First-principles data

Q: What does r²SCAN give for YAgCr2O8 [I-4] (remark: signs depend on the cell's orientation)?
A: The ionic contribution to the Pockels coefficient r51 is 0.43 pm/V, the ionic contribution to the Pockels coefficient r13 is -0.90 pm/V, the ionic contribution to the Pockels coefficient r63 is 0.92 pm/V and the ionic contribution to the Pockels coefficient r41 is 0.23 pm/V.

Q: What does r²SCAN give for Ba3SrMg2Si4O14 [#8] (remark: signs depend on the cell's orientation)?
A: The ionic contribution to the Pockels coefficient r11 is 0.35 pm/V, the ionic contribution to the Pockels coefficient r42 is 0.30 pm/V, the ionic contribution to the Pockels coefficient r21 is -0.21 pm/V, the ionic contribution to the Pockels coefficient r51 is -0.23 pm/V, the ionic contribution to the Pockels coefficient r23 is 0.19 pm/V and the ionic contribution to the Pockels coefficient r62 is -0.06 pm/V.

Task: estimate the r²SCAN and r²SCAN+rVV10 result for 3R-zirconium dichloride (remark: signs depend on the cell's orientation).
Answer: ionic contribution to the Pockels coefficient r22 -0.48 pm/V, ionic contribution to the Pockels coefficient r33 -0.05 pm/V, ionic contribution to the Pockels coefficient r51 -0.02 pm/V and ionic contribution to the Pockels coefficient r13 0.00 pm/V

Q: What does r²SCAN give for Ca2LaTaO6 [Pc] (remark: signs depend on the cell's orientation)?
A: The ionic contribution to the Pockels coefficient r23 is -2.31 pm/V, the ionic contribution to the Pockels coefficient r42 is -2.17 pm/V, the ionic contribution to the Pockels coefficient r51 is 2.27 pm/V, the ionic contribution to the Pockels coefficient r13 is 2.02 pm/V, the ionic contribution to the Pockels coefficient r11 is -1.67 pm/V and the ionic contribution to the Pockels coefficient r31 is 1.61 pm/V.